First-principles data

* RbTh4As5 [R-3m], (0001) surface: PBE surface energy σ 0.40 J/m2
* GeLaPd(110) [I41md, #109]: r2SCAN surface energy σ 1.09 J/m2
* BiBr2O(116) [I4/mmm, #139]: r2SCAN+rVV10 surface energy σ 0.34 J/m2
* CaRh2As2 [I4/mmm], (001) surface: PBE surface energy σ 0.56 J/m2
* L10 AuCu(110): PBE surface energy σ 1.10 J/m2
* AcO4Pa(10-14) [R-3m, #166]: r2SCAN+rVV10 surface energy σ 0.91 J/m2
* Al2Ge2Ra(001) [I4/mmm, #139]: r2SCAN surface energy σ 0.53 J/m2
* O3-sodium cobalt oxide(10-11) [R-3m, #166], no spin: r2SCAN surface energy σ 1.61 J/m2
* AgPPt5(112) [P4/mmm, #123]: r2SCAN surface energy σ 1.40 J/m2
* Sn3Y5(0001) [P63/mcm, #193], another cut: r2SCAN surface energy σ 1.07 J/m2
* AsBiSnTe(110) [F-43m, #216]: r2SCAN+rVV10 surface energy σ 0.50 J/m2
* HgMg5Pd4Pt2(001) [P4mm, #99], another cut: r2SCAN surface energy σ 1.18 J/m2
* BiLiRh(110) [F-43m, #216]: r2SCAN+rVV10 surface energy σ 0.97 J/m2
* Ba2Rh9Sc3(001) [Immm, #71]: r2SCAN surface energy σ 0.18 J/m2
* CaCu5-type Cu5Sr(10-10): r2SCAN surface energy σ 1.07 J/m2
* IrO3Rh(102) [P21/c, #14]: r2SCAN surface energy σ 1.65 J/m2